Simulation summary

Ca5Mg [P4/mmm]
functional: DFT (LDA)
density of states within about 0.4 eV of the Fermi level: 1.096 states/eV per atom

Ta4Al5 [I4/mmm]
functional: DFT-r2SCAN
lattice constant a: 8.823 Å
lattice constant c: 3.776 Å
density: 9.703 g/cm³
mean distance to the nearest neighbour: 2.752 Å
shortest distance between two atoms: 2.738 Å

HgPSb [#156], silicon at the phosphorus position (Si_{P}), 1 out of 24
functional: DFT-r2SCAN
substitution energy: 0.3 eV

Cu₂SnTe₃ [#44], (010) face, 19.3 Å thick layer
functional: DFT (LDA)
work function: 4.8 eV

ordered Zr₀.₂₅Ti₀.₇₅FeH [#42]
functional: PBEsol+DMFT
largest lasting moment of a d shell in the paramagnet: 0.387 μB
largest instantaneous moment of a d shell: 1.739 μB
mass enhancement of the quasiparticles: 1.495

stannite copper cadmium tin sulfide
functional: HSE12s
calculated gap between filled and empty levels: 1.284 eV

Co₂Ga₂Sr [#139], (100) face, 6.2 Å thick layer
functional: DFT-PBEsol
work function: 3.6 eV

CrPd₁₂Sn₃ [#123], neutral tin-on-palladium antisite defect (Sn_{Pd}) (site 3 of 5), vs. pure elements, 32 atoms/cell
functional: DFT-PBEsol
formation energy: 1.2 eV